rutile HfO2
functional: WC
remark: doubtful: it includes the strain energy of another functional's geometry
energy relative to the P21/c phase: 52.72 meV/atom